Calculated properties

Hf3CP2 (P-3m1)
functional: DFT (r2SCAN)
electronic DOS at the Fermi energy: 0.30 per eV per atom

Fr2PtF6 (P-3m1)
functional: DFT (r2SCAN)
average net Bader charge per Fr atom: 0.96 e
average net Bader charge per Pt atom: 2.00 e
average net Bader charge per F atom: -0.65 e

ordered Sr0.75Ca0.25CuO2 (Pmmm)
functional: r2SCAN+U
zz component of the Ca electric-field-gradient tensor in its principal axis system: -2.54 ×10²¹ V/m²
EFG asymmetry parameter η at the Ca site: 0.77
magnitude of CQ(Ca): 2.50 MHz
highest NQR transition frequency for Ca: 0.502 MHz

Cs2TlNi2F7 (I4/mmm)
functional: r2SCAN+U
shortest Ni–F bond length: 1.99 Å
shortest Tl–F bond length: 2.91 Å
shortest Cs–F bond length: 2.95 Å

Nb6AlSb (Pm-3)
functional: DFT (r2SCAN)
magnetic moment: 0.16 μ_B/atom

Zr2MnFe3 (R-3m)
functional: DFT (r2SCAN)
real relative permittivity (n² − k²) at 633 nm: -0.60
ε2 at 633 nm: 29

NaLiIn2Te4 (I-4)
functional: r2SCAN with spin–orbit coupling
spin-orbit split-off energy: 0.79 eV
spin-orbit-induced spin splitting in the valence band: 5 meV
spin-splitting parameter α of the valence band: 0.17 eV Å
SOC-induced conduction-band spin splitting: 0.00 meV

Mg3Hf2In3 (Pmmm)
functional: DFT (r2SCAN)
ΔHf: -0.19 eV per atom

Ti5N3H2 (R-3m)
functional: DFT (r2SCAN)
average net Bader charge per Ti atom: 1.48 e
average net Bader charge per N atom: -1.89 e
average net Bader charge per H atom: -0.88 e

Sr2SnBi4 (I4/mmm)
functional: r2SCAN+rVV10
absorption cross section per unit volume of a small sphere in water from 400 to 700 nm: 24 μm²/μm³
absorption cross section per unit volume of a small sphere in water from 700 to 1350 nm: 3.0 μm²/μm³

Pd5Cu2Ag (I4/mmm)
functional: DFT (r2SCAN)
L* value: 84
redness (a*): 1
color parameter b*: 3
CIE 1976 a,b chroma: 3

ScW2Tc3 (P4/mmm)
functional: DFT (r2SCAN)
resistivity–mean free path product along the worst axis: 28.1 ×10⁻¹⁶ Ω m²